DFT results

Formula  Symmetry  Theory  Remark  Result
Al4 Au3 Mg2 Sr2 Zn1  Cm, #8  DFT-r2SCAN  doubtful  D(E) averaged from about 0.4 eV below to about 0.4 eV above E_F 0.332 states/eV per atom
Pt3AuAs8 (platinum gold arsenide)  R-3, #148  PET-MAD-S 1.6 (machine-learned potential)  -  G_Hill 69.98 GPa; Hill-averaged Young's modulus 175.3 GPa; C11 205.6 GPa; C12 69.72 GPa; C13 77.11 GPa; C33 204.4 GPa